Computed values

| Crystal | Symmetry | System | Functional | Remark | Substitutional energy [eV] |
|---|---|---|---|---|---|
| Ir$_3$Ru | P4/mmm, tetragonal | copper at the iridium position (Cu$_\text{Ir}$) (next to 8 Ir and 4 Ru), on 1 of 24 sublattice sites | r2SCAN+rVV10 | - | 0.74 |
| HfPt$_2$S$_2$Se$_4$ | P3m1, trigonal | phosphorus at the sulfur position (P$_\text{S}$) (next to 3 Hf), on 1 of 8 sublattice sites | r2SCAN | doubtful: it includes the strain energy of another functional's geometry | 2.55 |